formula & space group & case & functional & result \\
\hline
triclinic Sc8CuC4 & P-1 & - & r2SCAN meta-GGA & lattice parameter along the a axis 3.381 angstrom; lattice parameter b 8.243 angstrom; c-axis lattice parameter 8.243 angstrom \\
PdNi3N & Cm & - & r2SCAN meta-GGA & lattice parameter along the a axis 8.488 angstrom; lattice parameter b 5.484 angstrom; c-axis lattice parameter 6.297 angstrom \\
trigonal In2Ga4PSb5 & P3m1 & Sn incorporated on the Sb sublattice (Sn_Sb) (site 1 of 5), sublattice concentration 1/20 & r2SCAN meta-GGA & lattice parameter along the a axis 4.334 angstrom; c-axis lattice parameter 21.69 angstrom; average nearest-neighbor distance at the 4-coordinate dopant site 2.716 angstrom; change in average atomic volume -0.210 % \\
tetragonal NbFeRh6 & P4/mmm & - & r2SCAN meta-GGA & lattice parameter along the a axis 5.415 angstrom; c-axis lattice parameter 3.818 angstrom \\
cubic MnCo2Ge & Fm-3m & Cu incorporated on the Co sublattice (Cu_Co), sublattice concentration 1/16 & r2SCAN meta-GGA & lattice parameter along the a axis 5.713 angstrom; average nearest-neighbor distance at the 8-coordinate dopant site 2.529 angstrom; change in average atomic volume 1.455 % \\
Ti4RhBi2 & C2/c & - & r2SCAN meta-GGA & lattice parameter along the a axis 11.72 angstrom; lattice parameter b 10.58 angstrom; c-axis lattice parameter 5.049 angstrom \\
tetragonal MnFeAl2 & I-4m2 & Ga incorporated on the Al sublattice (Ga_Al) (site 2 of 2), sublattice concentration 1/18 & r2SCAN meta-GGA & lattice parameter along the a axis 3.664 angstrom; c-axis lattice parameter 7.940 angstrom; average nearest-neighbor distance at the 12-coordinate dopant site 2.667 angstrom; change in average atomic volume -0.007 % \\
Sc6WSb2 & P31m & Y substituting for Sc (11-fold site), 1 in 18 & r2SCAN meta-GGA & lattice parameter along the a axis 7.627 angstrom; c-axis lattice parameter 4.147 angstrom; average nearest-neighbor distance at the 11-coordinate dopant site 3.301 angstrom; change in average atomic volume 1.209 % \\
Hf2Ti3Al2C3 & R-3m & Sc substituting for Ti (3-fold site), 1 in 12 & r2SCAN meta-GGA & lattice parameter along the a axis 3.169 angstrom; c-axis lattice parameter 49.62 angstrom; average nearest-neighbor distance at the 3-coordinate dopant site 2.272 angstrom; change in average atomic volume 1.076 % \\
A15 V3Sb & Pm-3n & As incorporated on the Sb sublattice (As_Sb), sublattice concentration 1/8 & r2SCAN meta-GGA & lattice parameter along the a axis 4.881 angstrom; average nearest-neighbor distance at the 12-coordinate dopant site 2.664 angstrom; change in average atomic volume -1.424 % \\
tetragonal HfZr4Co5 & P4/mmm & - & DFT (PBEsol) & lattice parameter along the a axis 3.143 angstrom; c-axis lattice parameter 15.63 angstrom \\
orthorhombic PbSnSeTe & Pmm2 & - & r2SCAN meta-GGA & lattice parameter along the a axis 4.416 angstrom; lattice parameter b 6.313 angstrom; c-axis lattice parameter 9.010 angstrom \\